Q: What does HSE06 ΔSCF on r2SCAN+rVV10 geometries give for a surface Al atom (bonded to 5 O; 1.6 Å below the adsorbate-free surface's top heavy atom) beside reacted MoF6 (split into F4Mo (on Al and O) and 2 × F (on Al)) on bare α-Al2O3(0001) (coverage 0.73 per nm²) (remark: its lab check passed, but had no case like this; its calibration, in a metal, may not carry over; other products may be lower)?
A: The core-level Al 2p3/2 binding energy (from the vacuum level of the adsorbate-free surface, calibrated to one measured line) is 79.42 eV.

Task: estimate the PBEsol ΔSCF on r2SCAN+rVV10 geometries result for a surface Al atom (bonded to 6 Ni and 2 Al, and to F of the adsorbate; 0.3 Å above the adsorbate-free surface's top heavy atom) beside adsorbed atomic F on pristine NiAl(110) (coverage 1.08 per nm²) (remark: its lab check passed, but had no case like this; its calibration, in a metal, may not carry over).
Answer: core-level Al 2p3/2 binding energy (from the Fermi level, calibrated to one measured line) 72.61 eV